Computed values

Compound  Symmetry  Case  Functional  Remark  Result
TiIrSi  Pnma  r2SCAN structure, axes b < a < c  LAK + Boltzmann transport with a constant mean free path  the same calculation in r2SCAN missed its lab check; a component's sign depends on the scattering that is assumed  initial slope dρ_H/dB of the ordinary Hall resistivity for B ∥ a at 295 K (negative if electron-like) -1.58 ×10⁻¹⁰ m³/C; normal Hall coefficient at 295 K (low field along b, negative for n-type conduction) 0.447 ×10⁻¹⁰ m³/C; ordinary Hall coefficient R0 in the low-field limit (T = 295 K, H ∥ c, negative for electrons) -0.453 ×10⁻¹⁰ m³/C; directional mean of the ordinary Hall coefficient for ωcτ ≪ 1 at 295 K (RH < 0 for electrons) -0.528 ×10⁻¹⁰ m³/C
cubic Ga₇Pd₃  No. 229  geometry optimized at the r²SCAN level  r²SCAN with spin–orbit coupling + Boltzmann transport with a constant mean free path  the same calculation in r2SCAN missed its lab check; the mean Hall coefficient's sign depends on the scattering that is assumed  ordinary RH at 295 K (low-field limit, negative if electron-like) 2.36 ×10⁻¹⁰ m³/C
MoGe2  Pnma  r2SCAN structure, axes b < a < c  r²SCAN with spin–orbit coupling + Boltzmann transport with a constant mean free path  the same calculation in r2SCAN missed its lab check; a component's sign depends on the scattering that is assumed  initial slope dρ_H/dB of the ordinary Hall resistivity for B ∥ a at 295 K (negative if electron-like) 42.7 ×10⁻¹⁰ m³/C; normal Hall coefficient at 295 K (low field along b, negative for n-type conduction) -50.2 ×10⁻¹⁰ m³/C; ordinary Hall coefficient R0 in the low-field limit (T = 295 K, H ∥ c, negative for electrons) -10.9 ×10⁻¹⁰ m³/C; directional mean of the ordinary Hall coefficient for ωcτ ≪ 1 at 295 K (RH < 0 for electrons) -6.14 ×10⁻¹⁰ m³/C
tetragonal Bi₃In₅  No. 140  geometry optimized at the r²SCAN level  r²SCAN + Boltzmann transport with a constant mean free path  this method missed its lab check; without dispersion, so weakly bound layers or chains may lie too far apart; a component's sign depends on the scattering that is assumed; may not be converged; the bands' parts of the mean Hall coefficient nearly cancel, so unequal scattering could change even its sign  initial slope dρ_H/dB of the ordinary Hall resistivity for B ∥ a at 295 K (negative if electron-like) -3.35 ×10⁻¹⁰ m³/C; ordinary Hall coefficient R0 in the low-field limit (T = 295 K, H ∥ c, negative for electrons) -0.064 ×10⁻¹⁰ m³/C; directional mean of the ordinary Hall coefficient for ωcτ ≪ 1 at 295 K (RH < 0 for electrons) -2.26 ×10⁻¹⁰ m³/C
cubic AlAu₂Ti  No. 225  geometry optimized at the r²SCAN level  r²SCAN + Boltzmann transport with a constant mean free path  this method missed its lab check; the lattice has imaginary phonons at 295 K in one or more functionals  ordinary RH at 295 K (low-field limit, negative if electron-like) -3.85 ×10⁻¹⁰ m³/C
rhombohedral Rh₃ScSi₇  No. 167  geometry optimized at the r²SCAN level  r²SCAN + Boltzmann transport with a constant relaxation time  this method missed its lab check on Hall coefficients for a constant mean free path; the mean Hall coefficient's sign depends on the scattering that is assumed; so anisotropic that a polycrystal's value can lie far from the mean  initial slope dρ_H/dB of the ordinary Hall resistivity for B ∥ a at 295 K (negative if electron-like) 14.1 ×10⁻¹⁰ m³/C; ordinary Hall coefficient R0 in the low-field limit (T = 295 K, H ∥ c, negative for electrons) 1.92 ×10⁻¹⁰ m³/C; directional mean of the ordinary Hall coefficient for ωcτ ≪ 1 at 295 K (RH < 0 for electrons) 10.0 ×10⁻¹⁰ m³/C
B2 InY  -  geometry optimized at the r²SCAN level  HSE06 + Boltzmann transport with a constant relaxation time  the same calculation in r2SCAN missed its lab check on Hall coefficients for a constant mean free path  ordinary RH at 295 K (low-field limit, negative if electron-like) -9.66 ×10⁻¹⁰ m³/C
hcp Sr  -  geometry optimized at the r²SCAN level  r²SCAN with spin–orbit coupling + Boltzmann transport with a constant mean free path  the same calculation in r2SCAN missed its lab check  initial slope dρ_H/dB of the ordinary Hall resistivity for B ∥ a at 295 K (negative if electron-like) 6.09 ×10⁻¹⁰ m³/C; ordinary Hall coefficient R0 in the low-field limit (T = 295 K, H ∥ c, negative for electrons) 22.8 ×10⁻¹⁰ m³/C; directional mean of the ordinary Hall coefficient for ωcτ ≪ 1 at 295 K (RH < 0 for electrons) 11.7 ×10⁻¹⁰ m³/C